Compound, Symmetry, Theory, Remark, Result
Mo4Cr2O9, Pbcn, r²SCAN+U, -, maximum magnetic moment on an individual atom 2.45 μ_B; magnetisation μ_0M 0.00 T; energy change from FM to the most stable non-FM ordering -109 meV per magnetic atom
InCo6N3, P4mm, r2SCAN meta-GGA, the magnetic order is undecided, maximum magnetic moment on an individual atom 2.08 μ_B; magnetisation μ_0M 0.76 T; spin polarization ratio at the Fermi energy (absolute value) 53 %; energy change from FM to the most stable non-FM ordering 0.0 meV per magnetic atom
PdCa2As, Amm2, r2SCAN meta-GGA, the magnetic order is undecided, maximum magnetic moment on an individual atom 0.04 μ_B; magnetisation μ_0M 0.05 T; spin polarization ratio at the Fermi energy (absolute value) 10 %
CsFeTi2O6, Immm, r²SCAN+U+rVV10, -, maximum magnetic moment on an individual atom 3.89 μ_B; magnetisation μ_0M 0.00 T; energy change from FM to the most stable non-FM ordering -75 meV per magnetic atom
Sc6Co8Ir8Si7, Fm-3m, r2SCAN meta-GGA, the magnetic order is undecided, maximum magnetic moment on an individual atom 1.04 μ_B; magnetisation μ_0M 0.20 T; spin polarization ratio at the Fermi energy (absolute value) 14 %; energy change from FM to the most stable non-FM ordering 0.0 meV per magnetic atom
FeTe4, C2/m, r²SCAN+rVV10, -, maximum magnetic moment on an individual atom 2.36 μ_B; magnetisation μ_0M 0.16 T; spin polarization ratio at the Fermi energy (absolute value) 70 %; energy change from FM to the most stable non-FM ordering 30 meV per magnetic atom
RhMnBiSe4, P2_1/m, r²SCAN+rVV10, -, maximum magnetic moment on an individual atom 4.27 μ_B; magnetisation μ_0M 0.00 T; energy change from FM to the most stable non-FM ordering -39 meV per magnetic atom
Sn2InCo, C2/m, r2SCAN meta-GGA, -, maximum magnetic moment on an individual atom 0.84 μ_B; magnetisation μ_0M 0.00 T; spin polarization ratio at the Fermi energy (absolute value) 0.00 %; energy change from FM to the most stable non-FM ordering -21 meV per magnetic atom
Ti3CrC, C2/m, r2SCAN meta-GGA, -, maximum magnetic moment on an individual atom 2.36 μ_B; magnetisation μ_0M 0.00 T; spin polarization ratio at the Fermi energy (absolute value) 0.00 %
Fe4Ca2Si3As, Amm2, r2SCAN meta-GGA, -, maximum magnetic moment on an individual atom 2.52 μ_B; magnetisation μ_0M 0.00 T; spin polarization ratio at the Fermi energy (absolute value) 0.00 %; energy change from FM to the most stable non-FM ordering -16 meV per magnetic atom
Mn6Ta3Ti3Ge5Si, Amm2, r2SCAN meta-GGA, -, maximum magnetic moment on an individual atom 3.21 μ_B; magnetisation μ_0M 0.71 T; spin polarization ratio at the Fermi energy (absolute value) 1 %; energy change from FM to the most stable non-FM ordering 51 meV per magnetic atom
Ta3TiO6, P6_322, r²SCAN+U, the magnetic order is undecided, maximum magnetic moment on an individual atom 0.78 μ_B; magnetisation μ_0M 0.10 T; energy change from FM to the most stable non-FM ordering 0.4 meV per magnetic atom
VSb2Se7, C2/m, r²SCAN+rVV10, the magnetic order is undecided, maximum magnetic moment on an individual atom 1.66 μ_B; magnetisation μ_0M 0.00 T; spin polarization ratio at the Fermi energy (absolute value) 0.00 %
SrCrSnAs2, C2/m, r2SCAN meta-GGA, the magnetic order is undecided, maximum magnetic moment on an individual atom 2.90 μ_B; magnetisation μ_0M 0.09 T; spin polarization ratio at the Fermi energy (absolute value) 16 %
CuLa2SrO5, Pnma, r2SCAN meta-GGA, -, maximum magnetic moment on an individual atom 0.60 μ_B; magnetisation μ_0M 0.00 T; energy change from FM to the most stable non-FM ordering -10 meV per magnetic atom
Ru2MnErB4, P-6m2, r2SCAN meta-GGA, 4f moments left out, maximum magnetic moment on an individual atom 4.22 μ_B; magnetisation μ_0M 0.00 T; spin polarization ratio at the Fermi energy (absolute value) 0.00 %; energy change from FM to the most stable non-FM ordering -17 meV per magnetic atom
SnCuOF7, Pc, r²SCAN+rVV10, -, maximum magnetic moment on an individual atom 1.19 μ_B; magnetisation μ_0M 0.00 T; energy change from FM to the most stable non-FM ordering -42 meV per magnetic atom
Sc2VTe5, C2/m, r²SCAN+rVV10, -, maximum magnetic moment on an individual atom 2.44 μ_B; magnetisation μ_0M 0.00 T; energy change from FM to the most stable non-FM ordering -44 meV per magnetic atom
FeLiGeO4, C222_1, r²SCAN+U, -, maximum magnetic moment on an individual atom 3.83 μ_B; magnetisation μ_0M 0.00 T; energy change from FM to the most stable non-FM ordering -5 meV per magnetic atom
IrMnCaO6, P-31c, r2SCAN meta-GGA, -, maximum magnetic moment on an individual atom 2.42 μ_B; magnetisation μ_0M 0.00 T; energy change from FM to the most stable non-FM ordering -116 meV per magnetic atom
ZnFe, P4/mmm, r2SCAN meta-GGA, -, maximum magnetic moment on an individual atom 2.73 μ_B; magnetisation μ_0M 1.18 T; spin polarization ratio at the Fermi energy (absolute value) 39 %; energy change from FM to the most stable non-FM ordering 49 meV per magnetic atom
Ni3Cu2S4, P321, r²SCAN+rVV10, -, maximum magnetic moment on an individual atom 1.20 μ_B
OsCrO4, Pnc2, r²SCAN+U, -, maximum magnetic moment on an individual atom 2.33 μ_B; magnetisation μ_0M 0.00 T
CuRuO5, P2/m, r²SCAN+rVV10, -, maximum magnetic moment on an individual atom 1.16 μ_B; magnetisation μ_0M 0.00 T; spin polarization ratio at the Fermi energy (absolute value) 0.00 %